First-principles data

formula & space group & case & method & mean nearest-neighbor separation [angstrom] & separation of the film's two opposite outermost atomic planes [angstrom] & separation of the closest pair of atoms [angstrom] \\
\hline
Cu$_3$LaGe$_2$ & P6$_3$/mmc & (10$\bar{1}$0) face, 10.6 Å film & r2SCAN & 2.506 & 9.359 & 2.283 \\
WAl & P4/nmm & (101) surface, 11.3 Å film & r2SCAN & 2.635 & 10.14 & 2.489 \\